## ReTaSi4 (F222, no. 22)
DFT-HSE06 results
computed VBM–CBM gap: 0.00 eV

## Ba2PbHgO6 (C2/m)
DFT-r2SCAN results
computed VBM–CBM gap: 0.00 eV

## RbSn3Sb3 (P3m1)
DFT-HSE06 results
computed VBM–CBM gap: 0.00 eV

## NbTiNdO6 (P3, no. 143)
r2SCANh results
remark: 4f levels left out
computed VBM–CBM gap: 4.93 eV